| compound | symmetry | theory | remark | energy of mixing from InGa2N3 and InSc2N3 in the Cm structure [meV/atom] |
|---|---|---|---|---|
| monoclinic GaInN3Sc | Cm | MACE-MPA-0 (machine-learned potential) | doubtful: the cell and its end members may not have kept one structure | 55.02 |